Simulation summary

crystal; system; theory; remark; result
breakdown of MoO₂(CH₃)Br already adsorbed on molybdenum (321) into MoO₂Br* and CH₃*; -; rev-vdW-DF2; further bonds break past the saddle; "transition-state Mo–C bond length for the bond being broken 2.74 Å; imaginary frequency of the transition state (magnitude, rigid slab) 120 cm⁻¹; net QTAIM charge on the adsorbate in the transition state -2.13 e; ZPE correction to E_a,fwd -0.01 eV"
amorphous Ta₂O₅ surface bearing 4.7 OH groups per nm²; reaction RuCp2 → Ru(C5H5)* + C5H5* (RuCp2 = bis(cyclopentadienyl)ruthenium), 1.27 nm² supercell, gas pressure 10 Pa; transition-state theory on ωB97M-V//r2SCAN+rVV10; "r2SCAN+rVV10 missed its lab check on sticking probabilities; one patch of a glass that a learned potential made; the product can fall back, so it assumes a further step that takes 1 s; the saddle may be that of another motion; the slab has a lower form; with estimated vibrations"; "log10(net TOF / s⁻¹) at 150 °C, without competing reactions -27.8; log10(net TOF / s⁻¹) at 250 °C, without competing reactions -24.7; log10(net TOF / s⁻¹) at 350 °C, without competing reactions -22.9; log10(net TOF / s⁻¹) at 450 °C, without competing reactions -21.7"
Y,Ce-codoped polar orthorhombic (Pca2_1) Hf₀.₅Zr₀.₅O₂ with Y on 12.5% and Ce on 6.25% of the cation sites and compensating vacancies on 3.12% of the O sites; zero stress, single Hf₁₃Zr₁₃Y₄Ce₂O₆₂ SQS, single domain, axis 1 ∥ long axis, axis 3 ∥ P (fluorite reference); r2SCAN+rVV10; "not checked against measurements; the polar phase is strongly distorted; a more distorted form of the stress-free polar phase is lower; functionals disagree widely"; piezoelectric tensor element e33 -0.57 C/m2
amorphous Si3N4 with 4.3 NH2 and 4.3 NH per nm²; "reaction Mo(PhEt)2 → Mo(PhEt)* + PhEt (Mo(PhEt)2 = bis(ethylbenzene)molybdenum) at a full inhibitor layer of acetic acid (bound by AcOH + NH2* → C2H3O2* + NH3; 4.3 per nm²), less one molecule per cell,, 1.16 nm² cell"; HSE06-D3(BJ)//r2SCAN+rVV10; "not checked against measurements; its edge-sharing tetrahedra may be unusually reactive; one patch of a glass that a learned potential made; other bonds change too; the slab has a lower form"; reaction energy from the separated reactants to the separated products 0.87 eV
FeSi-type cobalt monosilicide; arsenic incorporated on the silicon sublattice; RPBE; not checked against measurements; one third of the trace of the isotropic elastic dipole tensor, Tr(P)/3 (positive if the defect expands the lattice) 4.4 eV
monoclinic (P21/c) HfO₂:Zr, 75% cation substitution, dopants in successive adjacent cation planes perpendicular to the polar phase's c direction; unstrained Zr₂₄Hf₈O₆₄ supercell; r2SCAN+rVV10; -; "mean net Bader charge of Zr 2.68 e; mean net Bader charge of Hf 2.72 e; mean net Bader charge of O -1.35 e"
antipolar orthorhombic Pbca Hf₀.₅Zr₀.₅O₂ with an aluminum cation fraction of 6.25% and a compensating oxygen-vacancy concentration of 1.56% of O sites; Hf₁₅Zr₁₅Al₂O₆₃ SQS supercell, one configuration, matched to the polar phase's (001) plane at -1% biaxial strain, own lowest-energy orientation; r2SCAN+rVV10; -; "mean net Bader charge of Al 2.59 e; mean net Bader charge of Hf 2.73 e; mean net Bader charge of Zr 2.68 e; mean net Bader charge of O -1.37 e"
two adjacent Se vacancies across the layer in suspended single-layer 1T-HfSe₂; -; HSE06 hybrid DFT; "depends on the cell's size; not checked against measurements"; pair binding energy for neutral defects (> 0 is attractive) -0.46 eV